DFT results

TlYO2Br2 in P21/m by vdW-DF3-opt2 → mass per unit volume 5.71 g cm⁻³, energy above the convex hull of competing phases 92 meV per atom
FeNiSi2 in R3 by DFT (PBE) → mass per unit volume 6.36 g cm⁻³, energy above the convex hull of competing phases 2 meV per atom, cohesive energy of the solid 5.23 eV/atom, DOS at EF 0.22 per eV per atom
Y3CoIr2Sn3 in P-62m by DFT (r2SCAN) → mass per unit volume 9.62 g cm⁻³, energy above the convex hull of competing phases 40 meV per atom, cohesive energy of the solid 5.32 eV/atom, DOS at EF 0.73 per eV per atom
TiNb2Br6 in P1 by r²SCAN+D4 → mass per unit volume 5.05 g cm⁻³, energy above the convex hull of competing phases 32 meV per atom
MnF2 in Pbcn by r²SCAN+U → mass per unit volume 3.99 g cm⁻³ [experiment: density = 3.99 g/cm³ (orthorhombic high-pressure phase (II), X-ray density, X-ray diffraction)]
Rb3NiO2 in P42/mnm by DFT (r2SCAN) → mass per unit volume 4.00 g cm⁻³, energy above the convex hull of competing phases -26 meV per atom, cohesive energy of the solid 3.21 eV/atom
MnFe4Si3 in Im-3m by DFT (PBE) → mass per unit volume 7.06 g cm⁻³, energy above the convex hull of competing phases -19 meV per atom, cohesive energy of the solid 5.10 eV/atom, DOS at EF 0.34 per eV per atom
Na2PdSe2 in Cmc21 by r²SCAN+rVV10 → mass per unit volume 4.68 g cm⁻³, energy above the convex hull of competing phases -30 meV per atom, cohesive energy of the solid 3.36 eV/atom
Cs2CdIBr3 in P21/m by r²SCAN+rVV10 → mass per unit volume 4.27 g cm⁻³, energy above the convex hull of competing phases 18 meV per atom, cohesive energy of the solid 2.83 eV/atom
MgTa2B6 in P6/mmm by DFT (PBE) → mass per unit volume 8.87 g cm⁻³, energy above the convex hull of competing phases -57 meV per atom, cohesive energy of the solid 6.68 eV/atom, DOS at EF 0.26 per eV per atom
CuI in Cm by vdW-DF-cx → mass per unit volume 6.01 g cm⁻³ [experiment: CuI (marshite, F-43m): density = 5.63 g/cm³]
AgZr3Se6 in P31m, non-spin-polarized by r²SCAN+rVV10 → mass per unit volume 5.41 g cm⁻³, cohesive energy of the solid 5.05 eV/atom, DOS at EF 0.399 per eV per atom
LiYZnBi2 in P3m1 by DFT (r2SCAN) → mass per unit volume 7.24 g cm⁻³, cohesive energy of the solid 2.93 eV/atom
LiAlO2 in Fd-3m by DFT (r2SCAN) → mass per unit volume 3.46 g cm⁻³, cohesive energy of the solid 5.67 eV/atom [experiment: LiAlO2 (phase not stated): density = 2.55 g/cm³]
InI3 in C2/m by optB86b-vdW → mass per unit volume 4.37 g cm⁻³, energy above the convex hull of competing phases 55 meV per atom [experiment: InI3 (monoclinic, P21/c): density = 4.69 g/cm³ (298 K)]
GdZrAu2Ga2 in P-6m2 by DFT (r2SCAN) → mass per unit volume 10.92 g cm⁻³, cohesive energy of the solid 4.47 eV/atom, DOS at EF 0.42 per eV per atom